Relaxed structures from a DFT study of PH adsorbed on Mo/Si-terminated tetragonal MoSi2(110)

They can include metastable forms and reference structures, such as a clean host or a free molecule. Learned potentials proposed many of the starting structures, and made any amorphous part.

A slab (HMo28PSi56), relaxed in rev-vdW-DF2 with the first 42 atoms held:
86
Lattice="12.0174 0 0 -6.0044 10.4182 0 0 0 22.5" pbc="T T F"
Si 10.746 0.245 6
Mo 8.155 0.744 6
Si 5.564 1.243 6
Si 3.021 1.733 6
Mo 0.43 2.232 6
Si 9.857 2.732 6
Si 7.314 3.222 6
Mo 4.723 3.721 6
Si 2.132 4.22 6
Si -0.411 4.71 6
Mo -3.002 5.209 6
Si 6.424 5.708 6
Si 3.881 6.198 6
Mo 1.29 6.697 6
Si -1.301 7.197 6
Si -3.844 7.686 6
Mo 5.583 8.186 6
Si 2.992 8.685 6
Si 0.449 9.175 6
Mo -2.142 9.674 6
Si -4.733 10.173 6
Mo 0 0 8.274
Si 9.426 0.499 8.274
Si 6.884 0.989 8.274
Mo 4.293 1.488 8.274
Si 1.702 1.988 8.274
Si -0.841 2.477 8.274
Mo 8.585 2.977 8.274
Si 5.994 3.476 8.274
Si 3.451 3.966 8.274
Mo 0.86 4.465 8.274
Si -1.731 4.964 8.274
Si 7.744 5.454 8.274
Mo 5.153 5.953 8.274
Si 2.562 6.452 8.274
Si 0.019 6.942 8.274
Mo -2.572 7.441 8.274
Si 6.854 7.941 8.274
Si 4.312 8.431 8.274
Mo 1.721 8.93 8.274
Si -0.871 9.429 8.274
Si -3.413 9.919 8.274
Mo 8.158 0.738 10.516
Mo 0.431 2.226 10.52
Si 7.347 3.214 10.512
Si 2.099 4.229 10.512
Mo -3.002 5.216 10.52
Mo 1.287 6.704 10.516
Mo 5.584 8.189 10.505
Mo -2.143 9.672 10.506
Si 10.748 0.239 10.569
Si 5.562 1.235 10.595
Si 3.021 1.726 10.595
Si 9.873 2.727 10.559
Mo 4.723 3.721 10.582
Si -0.428 4.715 10.559
Si 6.424 5.717 10.595
Si 3.884 6.208 10.595
Si -1.302 7.204 10.569
Si -3.847 7.691 10.564
Si 2.995 8.682 10.563
Si 0.446 9.179 10.563
Si -4.729 10.17 10.564
Mo 8.624 2.966 12.698
Si 6.204 3.434 12.742
Si 3.239 4.001 12.741
Mo 0.821 4.475 12.698
Mo -2.574 7.473 12.715
Mo 1.72 8.93 12.711
Mo 6.015 10.386 12.715
Si 9.409 0.494 12.826
Mo 4.298 1.513 12.778
Si -0.8 2.461 12.843
Si -1.773 4.98 12.843
Mo 5.148 5.929 12.779
Si 0.036 6.947 12.826
Si 6.821 7.91 12.803
Si 4.334 8.399 12.804
Si -0.893 9.46 12.804
Si -3.38 9.949 12.803
Si 6.938 0.974 12.854
Si 1.648 1.981 12.867
Si 7.797 5.459 12.866
Si 2.508 6.465 12.853
P 4.724 3.733 14.385
H 4.72 3.72 15.818

A slab (HMo28PSi56), relaxed in rev-vdW-DF2 with the first 42 atoms held:
86
Lattice="12.0174 0 0 -6.0044 10.4182 0 0 0 22.5" pbc="T T F"
Si 10.746 0.245 6
Mo 8.155 0.744 6
Si 5.564 1.243 6
Si 3.021 1.733 6
Mo 0.43 2.232 6
Si 9.857 2.732 6
Si 7.314 3.222 6
Mo 4.723 3.721 6
Si 2.132 4.22 6
Si -0.411 4.71 6
Mo -3.002 5.209 6
Si 6.424 5.708 6
Si 3.881 6.198 6
Mo 1.29 6.697 6
Si -1.301 7.197 6
Si -3.844 7.686 6
Mo 5.583 8.186 6
Si 2.992 8.685 6
Si 0.449 9.175 6
Mo -2.142 9.674 6
Si -4.733 10.173 6
Mo 0 0 8.274
Si 9.426 0.499 8.274
Si 6.884 0.989 8.274
Mo 4.293 1.488 8.274
Si 1.702 1.988 8.274
Si -0.841 2.477 8.274
Mo 8.585 2.977 8.274
Si 5.994 3.476 8.274
Si 3.451 3.966 8.274
Mo 0.86 4.465 8.274
Si -1.731 4.964 8.274
Si 7.744 5.454 8.274
Mo 5.153 5.953 8.274
Si 2.562 6.452 8.274
Si 0.019 6.942 8.274
Mo -2.572 7.441 8.274
Si 6.854 7.941 8.274
Si 4.312 8.431 8.274
Mo 1.721 8.93 8.274
Si -0.871 9.429 8.274
Si -3.413 9.919 8.274
Mo 8.156 0.741 10.522
Si 3.032 1.735 10.541
Mo 4.728 3.722 10.516
Mo -3 5.211 10.522
Mo 1.292 6.707 10.508
Mo 5.585 8.182 10.511
Mo -2.143 9.673 10.51
Si 10.744 0.239 10.576
Si 5.566 1.24 10.568
Mo 0.427 2.246 10.564
Si 9.85 2.74 10.558
Si 7.309 3.221 10.569
Si 2.143 4.236 10.571
Si -0.41 4.718 10.584
Si 6.427 5.707 10.567
Si 3.881 6.2 10.566
Si -1.297 7.196 10.563
Si -3.842 7.686 10.563
Si 2.996 8.685 10.567
Si 0.448 9.176 10.565
Si -4.732 10.168 10.569
Mo 4.288 1.477 12.712
Mo 8.573 2.974 12.716
Mo 5.153 5.953 12.716
Mo -2.569 7.444 12.716
Mo 1.715 8.918 12.717
Mo 6.019 10.381 12.72
Si 9.374 0.473 12.848
Si 6.896 0.985 12.825
Si 1.756 1.987 12.779
Si 5.959 3.472 12.838
Si 3.49 3.957 12.842
Mo 0.886 4.467 12.757
Si -1.756 4.95 12.841
Si 7.772 5.447 12.829
Si 2.535 6.447 12.811
Si 0.038 6.934 12.811
Si 6.838 7.927 12.806
Si 4.341 8.424 12.816
Si -0.9 9.425 12.814
Si -3.394 9.902 12.822
Si -0.945 2.375 12.879
P 0.29 3.013 14.696
H 1.173 1.9 15.032
